Computed values

crystal  symmetry  case  theory  remark  result
Hf2Ta3CN4  Cm  -  GGA-PBEsol  -  energy of formation -1.34 eV per atom
TaNiAl2  #119  (100) surface plane, 3.8 Å film  PW91  doubtful: it includes the strain energy of another functional's geometry  surface energy 1.69 J/m²